First-principles data

r2SCAN+rVV10 predicts that KAlTe$_2$ (No. 140) has an orientation-averaged dn/dp of 46.10 10⁻³ per GPa, a max. stress optical coefficient (SOC) of 32.1 per TPa, a largest longitudinal-mode acousto-optic figure of merit of 69.64 10⁻¹⁵ s³/kg and a largest Brillouin scattering figure of merit n⁷p²/ρv of 1367.7 10⁻⁹ m² s/kg. r2SCAN+D3 gives SrCd$_2$Br$_3$Cl$_3$ (No. 157) a density of 4.17 g/cm^3 and an energy above the convex hull of competing phases of 52 meV per atom.